| formula | space group | functional | E$_{form}$ [eV per atom] |
|---|---|---|---|
| monoclinic In$_3$SnBi$_2$ | C2/c | r²SCAN+rVV10 | 0.08 |